Simulation summary

Formula	Symmetry	Case	Functional	Remark	Result
the reaction Ti(N(CH3)2)2Cl2* → Ti(N(CH3)2)2Cl* + Cl* on Al-terminated Al3Ti(110) precovered with 7.1 CH3 per nm²	-	1.4 nm² cell	rev-vdW-DF2	this method missed its lab check on clean surfaces' barriers; an adsorbed state may be short-lived; the layer has a lower arrangement that the search missed; the layer rearranges into a higher form than its reference, and a lower one may exist; the search may have missed a lower arrangement of the layer; the layer is metastable; only an estimate, as no saddle converged	activation barrier from the adsorbed reactant 0.71 eV
α-quartz SiO<sub>2</sub>(10-10) with 7.6 vicinal silanols per nm²	-	etch step (*O)2SiF2 + HF(g) + H2O(g) → (*O)SiF3 + *OH + H2O(g) (HF breaking the Si-O back bond, with H2O as the proton's relay; once the site has reacted with 1 HF), 1.31 nm² slab model	transition-state theory on r2SCAN+rVV10	this method missed its lab check on barriers; a lower path may exist	log10 of the rate constant of crossing the barrier in s⁻¹ (from the adsorbed state, 25 °C) -7.3; log10 of the rate constant of crossing the barrier in s⁻¹ (from the adsorbed state, 250 °C) 0.4; log10 of the rate constant of crossing the barrier in s⁻¹ (from the adsorbed state, 600 °C) 4.5
4 layers of GaS stacked AbbA BccB CbbC BccB (anion sites in capitals)	-	bottom-up stacking notation, uppercase anions	rev-vdW-DF2	not checked against measurements	lattice constant (fixed at the lone layer's) 3.600 Å; electrostatic potential step (vacuum above minus below) -18.4 mV; out-of-plane 2D polarization (positive upward) -0.163 pC/m
breaking of the Si-N bond of Si(NH<sub>2</sub>)<sub>2</sub>-NH in the cyclic cluster Si(NH<sub>2</sub>)<sub>2</sub>NH(SiH<sub>2</sub>NH)<sub>3</sub> (Si3N4 model) by the F⁻ anion in aqueous medium	-	3 additional explicit H₂O, etchant at 1 mol L⁻¹, associative reaction path	LC-ωPBE-D3(BJ)/SMD//B3LYP-D4	this method missed its lab check; the change with temperature is unreliable; ωB97M-V's Si-N barriers are far below those from measured etch rates	log10 of the Eyring rate per bond in s⁻¹ (80 °C, 1 mol/L of etchant) -2.7
HfZrO4	Pc	Ga on Hf's site next to N on O's site, an ordered alloy, in its lowest form at each charge	DFT-HSE06	the supercell may bias an open shell's anisotropy; its two charges lie on unlike sites or axes; not checked against measurements	transition level above the valence band top at a hydrostatic volume change of -1.5% (+2/+1) 2.016 eV; transition level above the valence band top at a hydrostatic volume change of +1.5% (+2/+1) 2.023 eV; transition level above the valence band top at -2% biaxial strain in the (001) plane (+2/+1) 2.028 eV; transition level above the valence band top at +2% biaxial strain in the (001) plane (+2/+1) 1.997 eV; transition level above the valence band top at -1% strain under uniaxial stress along [100] (+2/+1) 1.959 eV; transition level above the valence band top at +1% strain under uniaxial stress along [100] (+2/+1) 2.079 eV
Al vacancy near the SiO<sub>2</sub>/polar-Al<sub>0.25</sub>Ga<sub>0.75</sub>N interfaces	-	0.6 Å into the Al0.25Ga0.75N from interface 1, the metal face, (0001), of Al0.25Ga0.75N against SiO2, at a site bonded to 3 N + 1 O	HISS	one site in one model; includes a wider rearrangement of the stack; the same calculation in HSE06 missed its lab check	transition level above valence band of Al0.25Ga0.75N (+2/-1) 1.99 eV
amorphous Ga-Zn oxide (Ga:Zn = 2:1)	-	O atom (bonded to 3 Ga; 2.59 Å from the defect) at an O vacancy (charge 0; the missing O was bonded to 3 Ga; nearest metals Ga at 1.4 Å, Ga at 1.5 Å, Ga at 2.8 Å, Ga at 3.4 Å and Ga at 3.6 Å)	LAK on r2SCAN geometries	such values missed their lab check; a learned potential made the glass; includes a lasting rearrangement of the glass	quadrupole coupling C_Q of ¹⁷O 6.17 MHz
rhombohedral indium gallium zinc oxide	R3m, #160	Ag substitutional on In (Ag<sub>In</sub>), ordered structure, neutral defect, 2 unpaired electrons, directionally averaged	PBEsol (partly with r2SCAN force constants) + T-matrix and Boltzmann transport	the same calculation in r2SCAN missed its lab check; leaves out scattering by the defect's spin or reorientation; the change in the bonds probably reaches beyond the atoms calculated; the real, disordered material conducts heat much less well	threshold defect concentration (lowering the lattice thermal conductivity at 300 K by 10%) 2.5e+20 cm⁻³
monoclinic InAl<sub>7</sub>N<sub>8</sub>	Cm, #8	Li substitutional on In (Li<sub>In</sub>), ordered alloy	DFT-HSE06	-	distance from the Li atom to its nearest neighbour, N (charge +4) 1.81 Å; displacement of the Li atom from the lattice site (charge +4) 1.06 Å; distance from the Li atom to its nearest neighbour, N (charge +1) 1.90 Å; displacement of the Li atom from the lattice site (charge +1) 0.09 Å; distance from the Li atom to its nearest neighbour, N (charge 0) 1.87 Å; displacement of the Li atom from the lattice site (charge 0) 0.20 Å
aluminum nitride	-	complex of a N vacancy defect and a Si substitutional on Al (Vac<sub>N</sub>–Si<sub>Al</sub>), charge -1, spin 1/2, about Cs symmetry, nucleus: Si with 3 N at 1.83 to 1.87 Å, part of the defect, 2.78 Å from the atom with the most spin	DFT-HSE06	the isotropic part lacks core polarization	principal ²⁹Si hyperfine value (smallest in size) 12.8 MHz; principal ²⁹Si hyperfine value (middle in size) 19.8 MHz; principal ²⁹Si hyperfine value (largest in size) 24.8 MHz
4H-SiC	P63mc	C on Si's site next to Mg on Si's site, 4H polytype, charge +1, spin 3/2, on the hexagonal site of Si and the quasi-cubic site of Si, about Cs symmetry	r2SCAN on HSE06 geometries	-	net spin on all the C atoms 2.82 electrons; net spin on all the Mg atoms 0.09 electrons; net spin on all the Si atoms 0.09 electrons
α-alumina	-	complex of a Si substitutional on Al and a Cl substitutional on O (Si<sub>Al</sub>–Cl<sub>O</sub>), charge -1, spin 1/2, about C1 symmetry, nucleus: Cl with 3 Al at 2.13 to 2.22 Å, part of the defect, 2.71 Å from the atom with the most spin	r2SCAN on HSE06 geometries	the isotropic part lacks core polarization; in a test radical the isotropic part was over 25% off the all-electron value	isotropic ³⁵Cl hyperfine coupling a 46.8 MHz; axial ³⁵Cl hyperfine coupling b (A∥ = a + 2b) 4.49 MHz